Calculated properties

trigonal ordered Sc$_{0.25}$Ga$_{0.25}$Al$_{0.5}$N (#156) (under uniaxial strain of +1% in the [0001] direction) was studied in r²SCAN, where its volume equals 11.7 Å³/atom. Within HSE, orthorhombic Au$_3$NbTa (#63) is found to have a volume of 17.4 Å³/atom.